Co4Pd5PtNi2 (P1), P1 order with 25% unlike pairs by HISS (remark: doubtful: it includes the strain energy of another functional's geometry) => energy relative to the P1 order with 40% unlike pairs -9.296 meV/atom